Cs2 Cu1 K1 Rb2 Sb2 (space group R-3m), biaxially strained by +2% in the (10-10) plane by DSH → calculated E_gap 1.48 eV
Co5 Pd1 Pt2 (space group R3m), moments aligned ferromagnetically by optPBE-vdW → calculated E_gap 0.00 eV